First-principles data

NiAs-type MgTe [#194], (11-20) surface plane, 8.4 Å film by revTPSS → ionization energy 5.88 eV
Cl2MnO2Sn2, two-dimensional (2D) nanosheet by r2SCAN+rVV10 → ionization energy 5.36 eV
S5SeTe2Zr4 [#6], two-dimensional (2D) nanosheet, 2 layers by HSE06+D3(BJ) (remark: doubtful: this k-mesh is coarse for a metal) → ionization energy 5.49 eV
BiNSr3 [#194], (11-20) surface plane, 7.2 Å film by r²SCAN → ionization energy 2.46 eV
KLiTe2Zn [#12], (100) surface plane, 12.0 Å film by SCAN+rVV10 → ionization energy 4.35 eV
Ag3PTe4 [Pmn21], (110) surface, 11.3 Å film by vdW-DF → ionization energy 4.87 eV
PdRb2SSe [#36], (100) surface plane, 3.7 Å film by HISS → ionization energy 3.53 eV
RbCuTe3 [C2/c], (001) surface, 3.8 Å film by HSE06 → ionization energy 5.36 eV
InLuO3 [#62], (001) surface plane, 10.8 Å film by HISS+SOC → ionization energy 7.27 eV
BaHOBr [Pnma], (010) surface, 6.5 Å film by LDA → ionization energy 5.98 eV
Br5Cs2MoO [#107], (100) surface plane, 11.2 Å film by r2SCAN+D3(BJ) → ionization energy 5.89 eV
KVSe2 [P63/mmc], (11-20) surface, 5.2 Å film by HSE06 (remark: doubtful: the cells may differ in a second way, such as a distortion that only some of them made, so their differences needn't come from the stated change) → ionization energy 4.46 eV
Sr2V2O7, (110) film, about 12 Å thick (on the ordered crystal's own axes), with Se for the outermost O by GGA-PBEsol → ionization energy 6.26 eV
HgPb2S3 [#12], (100) surface plane, 12.0 Å film by LAK → ionization energy 4.73 eV
O2Zr [#12], (010) surface plane, 7.4 Å film by HSE06 → ionization energy 7.25 eV
Ba5Bi2O2 [#12], (010) surface plane, 5.5 Å film by HISS → ionization energy 1.96 eV
AgBS2, (100)-oriented film, about 13 Å thick (on the ordered crystal's own axes) by HISS → ionization energy 6.76 eV
SrSnS2 [Pmn21], (100) surface, 10.4 Å film by HSE06 → ionization energy 4.07 eV
GaPSbSr2 [#11], (010) surface plane, 4.4 Å film by LDA → ionization energy 3.39 eV
Cd5ZnSe6 [P31m], (10-10) surface, 6.4 Å film by LDA → ionization energy 6.01 eV
SbP5 [P21/m], (001) surface, 5.4 Å film by r2SCAN+SOC → ionization energy 5.15 eV
CdHg2S3 [#36], (100) surface plane, 12.4 Å film by r²SCAN → ionization energy 5.48 eV
BCdLiO3 [#2], (110) surface plane, 4.4 Å film by r2SCAN+D3(BJ) → ionization energy 5.61 eV
MgAl2GeN4 [I-42m], (100) surface, 6.8 Å film by HSE06 → ionization energy 6.47 eV
SrLaAuSTe2 [Cmcm], (010) surface, 7.2 Å film by PBEsol+D3(BJ) → ionization energy 3.92 eV
BaBiCuSe3 [#11], (010) surface plane, 4.2 Å film by r2SCAN+SOC → ionization energy 4.43 eV
AuCdKS2 [#13], (010) surface plane, 21.4 Å film by HSE06 → ionization energy 5.44 eV
CdK2S4Sn [#121], (001) surface plane, 6.7 Å film by GGA-PBEsol → ionization energy 6.20 eV
CdPb2SnTe4 [#160], (11-20) surface plane, 4.5 Å film by GGA-PBEsol → ionization energy 4.90 eV
Pb4S5Sn [#87], (100) surface plane, 18.6 Å film by r²SCAN (remark: doubtful: the cells may differ in a second way, such as a distortion that only some of them made, so their differences needn't come from the stated change) → ionization energy 4.65 eV
Hf5S7Se3 [#8], two-dimensional (2D) nanosheet, 2 layers by GGA-PBEsol → ionization energy 6.01 eV
In4P3Sb [#160], (11-20) surface plane, 10.7 Å film by r²SCAN → ionization energy 5.05 eV